DFT results

When a single Co adatom on two layers of pseudomorphic Pt on Ru(0001) is calculated with r2SCAN+rVV10 (remark: not checked against measurements; the adatom is metastable, as it's lower once it enters or rearranges the surface; the added element's arrangement is assumed), the hopping barrier along the easiest diffusion direction is 0.160 eV.

When a single Ru adatom on monolayer WS2 under 3% of biaxial tension is calculated with r2SCAN+rVV10 (remark: this method missed its lab check on barriers), the hopping barrier along the easiest diffusion direction is 0.963 eV.

We ran HSE06//r2SCAN+rVV10 on a single H atom adsorbed on monolayer 1T-PtSe2 (remark: the same calculation in r2SCAN+rVV10 missed its lab check on barriers) and found that its hopping barrier along the easiest diffusion direction is 0.580 eV.

When a single Mg atom adsorbed on W(100) is calculated with RPBE (remark: the same calculation in r2SCAN+rVV10 missed its lab check on barriers), the hopping barrier along the easiest diffusion direction is 0.482 eV and the activation energy for adatom hopping in the second easiest direction is 0.610 eV.

We ran PBEsol on a single F atom adsorbed on Rh(100) (remark: the same calculation in r2SCAN+rVV10 missed its lab check on barriers) and found that its hopping barrier along the easiest diffusion direction is 0.196 eV.

When W/Ta(110) (single adatom, 3% biaxial tensile strain) is calculated with PBEsol (remark: not checked against measurements), the hopping barrier along the easiest diffusion direction is 0.936 eV.

We ran HSE06//r2SCAN+rVV10 on a single Na adatom on monolayer MoS2 (remark: the same calculation in r2SCAN+rVV10 missed its lab check on barriers; the program warned about an electronic state) and found that its hopping barrier along the easiest diffusion direction is 0.112 eV.

We ran r2SCAN+rVV10 on a single Co adatom on Ge-substituted Cu(100) (Ge in 1/4 of the top layer) (remark: not checked against measurements; the adatom is metastable, as it's lower once it enters or rearranges the surface; the added element's arrangement is assumed) and found that its hopping barrier along the easiest diffusion direction is 0.696 eV and its exchange-mechanism migration barrier of the adatom at the surface is 0.363 eV.

When a single S atom adsorbed on Re(0001) is calculated with r2SCAN+rVV10 (remark: this method missed its lab check on barriers), the hopping barrier along the easiest diffusion direction is 0.519 eV.

When a single Fe adatom on bare GaN(10-10) is calculated with rev-vdW-DF2 (remark: the same calculation in r2SCAN+rVV10 missed its lab check on barriers; the adatom is metastable, as it's lower once it enters or rearranges the surface), the hopping barrier along the easiest diffusion direction is 0.288 eV and the activation energy for adatom hopping in the second easiest direction is 1.312 eV.

We ran PBEsol on a single Ti adatom on Mg(0001) (remark: the same calculation in r2SCAN+rVV10 missed its lab check on barriers) and found that its hopping barrier along the easiest diffusion direction is 0.040 eV.

When a single Sb atom adsorbed on Au(100) is calculated with r2SCAN+rVV10 (remark: this method missed its lab check on barriers), the hopping barrier along the easiest diffusion direction is 0.937 eV.

When a single Cu adatom on Al(111) with W in a quarter of its top layer is calculated with r2SCAN+rVV10 (remark: not checked against measurements; the adatom is metastable, as it's lower once it enters or rearranges the surface; the added element's arrangement is assumed), the hopping barrier along the easiest diffusion direction is 0.383 eV and the exchange-mechanism migration barrier of the adatom at the surface is 0.248 eV.

We ran rev-vdW-DF2 on a single N atom adsorbed on clean TiC(100) (remark: the same calculation in r2SCAN+rVV10 missed its lab check on barriers) and found that its hopping barrier along the easiest diffusion direction is 0.726 eV.

When a single H atom adsorbed on V(110) is calculated with RPBE (remark: the same calculation in r2SCAN+rVV10 missed its lab check on barriers; the slab's magnetism may be an artefact), the hopping barrier along the easiest diffusion direction is 0.266 eV.

When Pt/Ag(111) (single adatom, 1.5% biaxial tensile strain) is calculated with PBEsol (remark: not checked against measurements), the hopping barrier along the easiest diffusion direction is 0.068 eV.